PBEsol gives wz-AlN:Ca,Si with 8.33% Ca and 8.33% Si as percentages of all cation sites (ε = -1% (biaxial), (0001) film, Al$_{40}$Ca$_4$Si$_4$N$_{48}$ SQS supercell, collective wurtzite-to-wurtzite inversion via the layered-hexagonal geometry) (remark: the same calculation in r2SCAN+rVV10 missed its lab check; real films switch at far lower fields) a homogeneous-switching coercive field from the path's steepest slope, forward of 41.7 MV/cm and an ideal coercive field from the steepest point of the switching energy profile, backward of 42.4 MV/cm.
PBEsol predicts that polar orthorhombic (Pca21) Hf$_{0.5}$Zr$_{0.5}$O$_2$ with Ni on 6.25% of the cation sites and compensating vacancies on 3.12% of the O sites (cell relaxed to zero stress, single Hf$_{15}$Zr$_{15}$Ni$_2$O$_{62}$ SQS, all units switched together via the tetragonal structure) (remark: the same calculation in r2SCAN+rVV10 missed its lab check; the tetragonal structure is distorted; real films switch at far lower fields) has a homogeneous-switching coercive field from the path's steepest slope, forward of 11.6 MV/cm and an ideal coercive field from the steepest point of the switching energy profile, backward of 14.5 MV/cm.
r2SCAN predicts that Pca2₁ HfO$_2$ ((011) orientation, -2% biaxial strain, uniform P reversal, +P → tetragonal → -P) (remark: the same calculation in r2SCAN+rVV10 missed its lab check; real films switch at far lower fields) has a homogeneous-switching coercive field from the path's steepest slope, forward of 18.5 MV/cm and an ideal coercive field from the steepest point of the switching energy profile, backward of 18.4 MV/cm.
r²SCAN+rVV10 gives polar orthorhombic (Pca21) ZrO2 with Ce on 6.25% of the cation sites ((001) film at -3% biaxial strain, one quasi-random Zr30Ce2O64 cell, uniform polarization reversal with oxygen crossing the cation planes, through Pbcm) (remark: this method missed its lab check; real films switch at far lower fields) a homogeneous-switching coercive field from the path's steepest slope, forward of 14.4 MV/cm and an ideal coercive field from the steepest point of the switching energy profile, backward of 14.3 MV/cm.
LDA gives Lu-doped wurtzite GaN with Lu on 16.7% of cation sites (ε = -2% (biaxial), (0001) film, Ga$_{40}$Lu$_8$N$_{48}$ SQS supercell, collective wurtzite-to-wurtzite inversion via the layered-hexagonal geometry) (remark: the same calculation in r2SCAN+rVV10 missed its lab check; real films switch at far lower fields) a homogeneous-switching coercive field from the path's steepest slope, forward of 47.1 MV/cm and an ideal coercive field from the steepest point of the switching energy profile, backward of 46.0 MV/cm.
LDA gives In-doped wurtzite Al$_{0.67}$Sc$_{0.33}$N with In on 8.33% of cation sites (stress-free, single Al$_{28}$Sc$_{16}$In$_4$N$_{48}$ special quasirandom structure, collective polarization reversal through the hexagonal-BN-like intermediate) (remark: the same calculation in r2SCAN+rVV10 missed its lab check; real films switch at far lower fields) a homogeneous-switching coercive field from the path's steepest slope, forward of 10.3 MV/cm and an ideal coercive field from the steepest point of the switching energy profile, backward of 10.7 MV/cm.
r²SCAN+rVV10 predicts that polar orthorhombic (Pca21) ZrO2 with Te on 3.12% of the cation sites (stress-free, one quasi-random Zr31TeO64 cell, uniform polarization reversal with the polar and spacer layers swapping roles) (remark: this method missed its lab check; another path to the same state is lower; real films switch at far lower fields) has a homogeneous-switching coercive field from the path's steepest slope, forward of 16.8 MV/cm and an ideal coercive field from the steepest point of the switching energy profile, backward of 16.8 MV/cm.
r2SCAN predicts that cation-codoped polar orthorhombic Hf$_{0.5}$Zr$_{0.5}$O$_2$ containing In (12.5% of cation sites) and Ta (12.5% of cation sites) (zero stress, one Hf$_{12}$Zr$_{12}$In$_4$Ta$_4$O$_{64}$ SQS supercell, coherent switching, oxygen moving across the cation planes, Pbcm pathway) (remark: the same calculation in r2SCAN+rVV10 missed its lab check; real films switch at far lower fields) has a homogeneous-switching coercive field from the path's steepest slope, forward of 18.0 MV/cm and an ideal coercive field from the steepest point of the switching energy profile, backward of 16.3 MV/cm.
r2SCAN predicts that Ga-doped wurtzite Al$_{0.67}$Sc$_{0.33}$N with Ga on 8.33% of cation sites (ε = -3% (biaxial), (0001) film, Al$_{28}$Sc$_{16}$Ga$_4$N$_{48}$ SQS supercell, collective wurtzite-to-wurtzite inversion via the layered-hexagonal geometry) (remark: the same calculation in r2SCAN+rVV10 missed its lab check; real films switch at far lower fields) has a homogeneous-switching coercive field from the path's steepest slope, forward of 36.8 MV/cm and an ideal coercive field from the steepest point of the switching energy profile, backward of 37.3 MV/cm.
r2SCAN gives polar orthorhombic (Pca21) ZrO$_2$ with Ba on 3.12% of the cation sites and compensating vacancies on 1.56% of the O sites (Zr$_{31}$BaO$_{63}$ SQS (one configuration), (111) film strained biaxially by -3%, collective polarization reversal, anions crossing the cation planes, Pbcm-mediated) (remark: the same calculation in r2SCAN+rVV10 missed its lab check; real films switch at far lower fields) a homogeneous-switching coercive field from the path's steepest slope, forward of 13.2 MV/cm and an ideal coercive field from the steepest point of the switching energy profile, backward of 15.3 MV/cm.
r2SCAN predicts that Sc-doped wurtzite GaN with Sc on 33.3% of cation sites (ε = -1% (biaxial), (0001) film, Ga$_{32}$Sc$_{16}$N$_{48}$ SQS supercell, collective wurtzite-to-wurtzite inversion via the layered-hexagonal geometry) (remark: the same calculation in r2SCAN+rVV10 missed its lab check; real films switch at far lower fields) has a homogeneous-switching coercive field from the path's steepest slope, forward of 29.3 MV/cm and an ideal coercive field from the steepest point of the switching energy profile, backward of 29.3 MV/cm.
LDA predicts that polar orthorhombic (Pca21) Hf$_{0.5}$Zr$_{0.5}$O$_2$ with Sc on 6.25% of the cation sites and compensating vacancies on 1.56% of the O sites (-1% biaxially strained (111) film, disorder represented by a single Hf$_{15}$Zr$_{15}$Sc$_2$O$_{63}$ SQS, concerted polarization flip, polar and spacer layers exchanging roles) (remark: the same calculation in r2SCAN+rVV10 missed its lab check; real films switch at far lower fields) has a homogeneous-switching coercive field from the path's steepest slope, forward of 10.8 MV/cm and an ideal coercive field from the steepest point of the switching energy profile, backward of 9.9 MV/cm.
r2SCAN predicts that wz-AlN:Mg,Ta with 25% Mg and 12.5% Ta as percentages of all cation sites (ε = 0% (biaxial), (0001) film, Al$_{30}$Mg$_{12}$Ta$_6$N$_{48}$ SQS supercell, collective wurtzite-to-wurtzite inversion via the layered-hexagonal geometry) (remark: the same calculation in r2SCAN+rVV10 missed its lab check; real films switch at far lower fields) has a homogeneous-switching coercive field from the path's steepest slope, forward of 22.9 MV/cm and an ideal coercive field from the steepest point of the switching energy profile, backward of 21.5 MV/cm.
PBEsol gives polar orthorhombic (Pca21) Hf0.5Zr0.5O2 with Y on 3.12% of the cation sites, Sc on 3.12% of the cation sites and compensating vacancies on 1.56% of the O sites (stress-free, one quasi-random Hf15Zr15YScO63 cell, uniform polarization reversal with oxygen crossing the cation planes, through Pbcm) (remark: the same calculation in r2SCAN+rVV10 missed its lab check; real films switch at far lower fields) a homogeneous-switching coercive field from the path's steepest slope, forward of 17.2 MV/cm and an ideal coercive field from the steepest point of the switching energy profile, backward of 16.7 MV/cm.
LDA gives cation-codoped polar orthorhombic HfO$_2$ containing Al (3.12% of cation sites) and Nb (3.12% of cation sites) (cell relaxed to zero stress, single Hf$_{30}$AlNbO$_{64}$ SQS, all units switched together via the tetragonal structure) (remark: the same calculation in r2SCAN+rVV10 missed its lab check; the tetragonal structure is distorted; real films switch at far lower fields) a homogeneous-switching coercive field from the path's steepest slope, forward of 17.3 MV/cm and an ideal coercive field from the steepest point of the switching energy profile, backward of 16.6 MV/cm.
PBEsol predicts that B-doped wurtzite AlN with B on 6.25% of cation sites (stress-free, single Al$_{45}$B$_3$N$_{48}$ special quasirandom structure, collective polarization reversal through the hexagonal-BN-like intermediate) (remark: the same calculation in r2SCAN+rVV10 missed its lab check; real films switch at far lower fields) has a homogeneous-switching coercive field from the path's steepest slope, forward of 30.0 MV/cm and an ideal coercive field from the steepest point of the switching energy profile, backward of 30.0 MV/cm.